First-principles data

| formula | space group | case | method | remark | result | expt. |
|---|---|---|---|---|---|---|
| TaNbV | Imma | - | HSE06 | - | longitudinal acoustic velocity (polycrystalline average) 5.117 km s⁻¹; transverse wave speed c$_T$ in a polycrystalline solid 2.304 km s⁻¹; Debye temperature from elastic constants 303.5 K | - |
| BaSr$_2$CaSe$_4$ | Cmmm | -0.75% (010) biaxial strain | r2SCAN | without LO-TO splitting | highest phonon wavenumber at q = 0 (without LO–TO splitting) 203 cm-1 | - |
| Fe$_2$O$_3$ (iron sesquioxide) | R$\bar{3}$c | - | PBEsol | - | formation energy -1.31 eV atom⁻¹ | formation enthalpy = -196.5 kcal/mol (α, 298 K) |
| GaAl$_2$As$_2$Sb | I$\bar{4}$m2 | +0.75% uniaxial strain parallel to [100] | r2SCAN | - | lowest ω$_{opt}$(Γ) (< 0 if imaginary) 71.62 cm-1; mean κ$_{lat}$ (T = 300 K) 36.07 W m⁻¹ K⁻¹; in-plane (⊥ c) lattice thermal conductivity at 300 K 39.45 W m⁻¹ K⁻¹; average lattice thermal conductivity of the isotopically pure crystal at 300 K 36.83 W m⁻¹ K⁻¹ | - |